First-principles data

U₂N₂Te (P3̄m1), neutral nitrogen vacancy, 30-atom supercell, elemental reference states; PBEsol; E_form 4.10 eV